Calculated properties

Within AM05, Zn5S2Se2Te in C2/m, No. 12 (remark: doubtful: it includes the strain energy of another functional's geometry) is found to have a formation energy of -0.41 eV/atom.
Within LAK, Nb3Co2PdSi3 in P3m1, No. 156 (remark: doubtful: it includes the strain energy of another functional's geometry) is found to have a formation energy of -0.07 eV/atom.
Within hybrid DFT (HSE06), SrReF6 in R-3m, No. 166 is found to have a formation energy of -2.95 eV/atom.
Within SevenNet-l3i5 (machine-learned potential), ScYSe3 in P21/m is found to have a formation energy of -1.75 eV/atom.
Within TM, Co8Pt in I4/mmm, No. 139 (remark: doubtful: it includes the strain energy of another functional's geometry) is found to have a formation energy of 0.00 eV/atom.
HgGaSbSe in R3m, No. 160 was studied in DFT-PBEsol, where its formation energy equals -0.20 eV/atom.
Within rev-vdW-DF2, Ti2P in Pnma, No. 62 (remark: doubtful: it includes the strain energy of another functional's geometry) is found to have a formation energy of -1.12 eV/atom.
Ga3BN2P2 in Pm, No. 6 was studied in DFT-PBEsol, where its formation energy equals -0.26 eV/atom.
Within DFT (LDA), SnVPt2Se8 in P2/m, No. 10 (remark: doubtful: it includes the strain energy of another functional's geometry) is found to have a formation energy of -0.39 eV/atom.
Au4Ag4Cd in I4/mmm, No. 139 was studied in r²SCAN+SOC (remark: doubtful: it includes the strain energy of another functional's geometry), where its formation energy equals -0.10 eV/atom.
Ti2FeIr2PdZn2 in P-4m2, No. 115 was studied in PET-OMat-S (machine-learned potential), where its formation energy equals -0.56 eV/atom.
Within PET-MAD-S 1.6 (machine-learned potential), Rb2CaMgSb2 in Ima2, No. 46 is found to have a formation energy of -0.87 eV/atom.